Calculated properties

When a silicon atom occupying a carbon lattice site (site 4 of 4) in triclinic Ti4Ta3NbC8 (space group P-1, #2) (site fraction 1/16) is calculated with HSE06 hybrid DFT (remark: doubtful: it includes the strain energy of another functional's geometry), the energy of substitution is 3.7 eV.
We ran MACE-MPA-0 (machine-learned potential) on Au substituting for Ag in Pd2AgSe4 (space group I41/amd) (1 in 4) and found that its energy of substitution is 0.1 eV.
When a tantalum atom occupying a vanadium lattice site in pyrochlore Y2V2O7 (site fraction 1/8) is calculated with HSE06 hybrid DFT (remark: doubtful: it includes the strain energy of another functional's geometry), the energy of substitution is -1.5 eV.
We ran SevenNet-l3i5 (machine-learned potential) on a bromine atom occupying an oxygen lattice site in hexagonal Zr3O (space group P6322, #182) (site fraction 1/6) and found that its energy of substitution is 4.8 eV.
We ran r²SCAN-L on a scandium atom occupying a tantalum lattice site in cubic TaCo2Cu (space group Fm-3m, #225) (site fraction 1/8) (remark: doubtful: it includes the strain energy of another functional's geometry) and found that its energy of substitution is 0.2 eV.
We ran r2SCAN meta-GGA on Se substituting for S (site 1 of 3) in K2Sn2S5 (space group C2/c) (1 in 20) and found that its energy of substitution is 0.1 eV.
We ran DFT (PBEsol) on K substituting for Ca in CaCuO2 (space group P4/mmm) (1 in 8) and found that its energy of substitution is 4.1 eV.
We ran r²SCAN+D3(BJ)-ATM on a selenium atom occupying a phosphorus lattice site in monoclinic In3N2P (space group Cc, #9) (site fraction 1/6) (remark: doubtful: it includes the strain energy of another functional's geometry) and found that its energy of substitution is -0.3 eV.
We ran r²SCAN+SOC on a chlorine atom occupying a nitrogen lattice site (4-fold site) in monoclinic SrHf2N3 (space group C2/m, #12) (site fraction 1/15) (remark: doubtful: it includes the strain energy of another functional's geometry) and found that its energy of substitution is 3.1 eV.
We ran MACE-MPA-0 (machine-learned potential) on a silicon atom occupying a tin lattice site in monoclinic Mg2Sn2GeO8 (space group C2/m, #12) (site fraction 1/4) and found that its energy of substitution is -3.3 eV.
We ran DFT-LDA on a niobium atom occupying a tantalum lattice site (site 2 of 2) in rhombohedral Ta2WMoO11 (space group R3m, #160) (site fraction 1/4) (remark: doubtful: it includes the strain energy of another functional's geometry) and found that its energy of substitution is 1.3 eV.
We ran r²SCAN+D4 on a bismuth atom occupying an arsenic lattice site in beta-As2Te3 (site fraction 1/14) (remark: doubtful: it includes the strain energy of another functional's geometry) and found that its energy of substitution is -0.5 eV.
We ran r²SCAN+SOC on Br substituting for Se in Y6P3TeSe2 (space group P-1) (1 in 6) (remark: doubtful: it includes the strain energy of another functional's geometry) and found that its energy of substitution is 1.2 eV.
We ran PET-OMat-S (machine-learned potential) on a lead atom occupying a gallium lattice site in hexagonal PuGa3 (space group P63/mmc, #194) (site fraction 1/18) (remark: not the ground state) and found that its energy of substitution is 0.9 eV.
We ran DFT (PBEsol) on Sb substituting for Sn in Cu2CdSnS3Se (space group Cm) (1 in 4) and found that its energy of substitution is 1.2 eV.
When an antimony atom occupying a silicon lattice site in tetragonal AuAg2SiSe4 (space group I-42m, #121) (site fraction 1/4) is calculated with rVV10 (remark: doubtful: it includes the strain energy of another functional's geometry), the energy of substitution is 0.9 eV.
We ran r2SCAN meta-GGA on S substituting for O in zircon-type LuVO4 (space group I41/amd) (1 in 24) and found that its energy of substitution is 4.1 eV.
We ran DFT (PBEsol) on a nickel atom occupying a manganese lattice site in tetragonal Mn2Ga5 (space group P4/mbm, #127) (site fraction 1/12) and found that its energy of substitution is 0.0 eV.
When a germanium atom occupying a boron lattice site (site 1 of 2) in orthorhombic GaB4P5 (space group Imm2, #44) (site fraction 1/12) is calculated with r2SCAN meta-GGA, the energy of substitution is 2.2 eV.
When a molybdenum atom occupying a cobalt lattice site in tetragonal Ta2Co (space group I4/mcm, #140) (site fraction 1/8) is calculated with OFR2 (remark: doubtful: it includes the strain energy of another functional's geometry), the energy of substitution is 2.2 eV.
When an arsenic atom occupying a germanium lattice site (next to 3 Ge and 1 Sn) in monoclinic ordered Sn0.6Ge0.4 (space group Cm, #8) (site fraction 1/12) is calculated with HSE06 hybrid DFT, the energy of substitution is 0.3 eV.
When Au substituting for Co (next to 4 Al, 4 Co and 4 Ta) in TaNbCo3Al3 (space group P4mm) (1 in 12) is calculated with SevenNet-l3i5 (machine-learned potential), the energy of substitution is 0.6 eV.
We ran PET-OMAD-S (machine-learned potential) on a lead atom occupying a titanium lattice site in hexagonal Ti2NAs (space group P63/mmc, #194) (site fraction 1/16) and found that its energy of substitution is 6.5 eV.
We ran r²SCAN+D3(BJ)-ATM on a titanium atom occupying a tantalum lattice site (next to 7 Mo and 7 Ta) in rhombohedral Ta3Mo2 (space group R-3m, #166) (site fraction 1/21) and found that its energy of substitution is 0.2 eV.
When a cadmium atom occupying an indium lattice site (site 1 of 2) in tetragonal Pd12CuIn3 (space group P4/mmm, #123) (site fraction 1/6) is calculated with HSE06 hybrid DFT, the energy of substitution is 0.9 eV.
When a vanadium atom occupying a manganese lattice site in beta-Mn3Al9Si (site fraction 1/6) is calculated with DFT (PBEsol) (remark: doubtful), the energy of substitution is 0.3 eV.
We ran r2SCAN meta-GGA on an indium atom occupying a titanium lattice site in L12 TiPt3 (space group Pm-3m, #221) (site fraction 1/8) (remark: doubtful) and found that its energy of substitution is 1.3 eV.
We ran PBEsol+D3(BJ) on a lead atom occupying a silicon lattice site in tetragonal SiO2 (space group I-42d, #122) (site fraction 1/16) (remark: doubtful: it includes the strain energy of another functional's geometry) and found that its energy of substitution is 7.4 eV.
When a phosphorus atom occupying a tellurium lattice site (site 4 of 5) in triclinic Ge6STe5 (space group P1, #1) (site fraction 1/10) is calculated with PET-MAD-S 1.6 (machine-learned potential) (remark: doubtful), the energy of substitution is 0.6 eV.
When a fluorine atom occupying a chlorine lattice site in monoclinic Rb4AuI2Cl (space group P2/m, #10) (site fraction 1/4) is calculated with WC (remark: doubtful: it includes the strain energy of another functional's geometry), the energy of substitution is -0.8 eV.
When an aluminum atom occupying a cadmium lattice site in cubic Rb2CaCdF6 (space group Fm-3m, #225) (site fraction 1/4) is calculated with HSE06 hybrid DFT (remark: doubtful: it includes the strain energy of another functional's geometry), the energy of substitution is -1.4 eV.
We ran HSE06 hybrid DFT on a scandium atom occupying a zirconium lattice site in hexagonal Zr2MoB6 (space group P6/mmm, #191) (site fraction 1/12) (remark: doubtful: it includes the strain energy of another functional's geometry) and found that its energy of substitution is -0.1 eV.